At the r²SCAN level, sulfur trapped by the nickel vacancy in NiSi (nickel monosilicide) in Pnma (S coordination: 4 Si + 1 Ni) (remark: not checked against measurements) shows a binding energy E_b between the vacancy and the S interstitial (zero-point vibrations omitted, positive if binding is favourable) of 2.08 eV and a binding energy E_b between the vacancy and the S interstitial (zero-point vibrations included, positive if binding is favourable) of 2.08 eV.

According to RPBE on rescaled r²SCAN geometries, sulfur trapped by the silicon vacancy in RuSi (ruthenium monosilicide) in Pm-3m (S coordination: 8 Ru + 5 Si) (remark: not checked against measurements; the small cell strains the interstitial, raising its energy) has a binding energy E_b between the vacancy and the S interstitial (zero-point vibrations omitted, positive if binding is favourable) of 4.23 eV and a vacancy trap binding energy for the sulfur interstitial (attraction positive, r2SCAN ZPVE included) of 4.26 eV.

At the r²SCAN level, sulfur trapped by the aluminum vacancy in IrAl intermetallic in Pm-3m (S coordination: 6 Ir + 2 Al) (remark: not checked against measurements; the real crystal is probably full of vacancies, unlike this ideal one; the small cell strains the interstitial, raising its energy) shows a binding energy E_b between the vacancy and the S interstitial (zero-point vibrations omitted, positive if binding is favourable) of 3.30 eV and a binding energy E_b between the vacancy and the S interstitial (zero-point vibrations included, positive if binding is favourable) of 3.33 eV.

At the RPBE on rescaled r²SCAN geometries level, vacancy-trapped sulfur in W (wolfram) in Im-3m (S at a site neighboring 9 W) (remark: not checked against measurements) shows a binding energy E_b between the vacancy and the S interstitial (zero-point vibrations omitted, positive if binding is favourable) of 6.61 eV and a vacancy trap binding energy for the sulfur interstitial (attraction positive, r2SCAN ZPVE included) of 6.66 eV.

According to RPBE on rescaled r²SCAN geometries, S trapped at a vacancy of Al in CoAl in Pm-3m (S next to 8 Co and 6 Al) (remark: not checked against measurements; run without spin, though r2SCAN would give the crystal moments; the small cell strains the interstitial, raising its energy) has a binding energy E_b between the vacancy and the S interstitial (zero-point vibrations omitted, positive if binding is favourable) of 4.96 eV and a vacancy trap binding energy for the sulfur interstitial (attraction positive, r2SCAN ZPVE included) of 5.01 eV.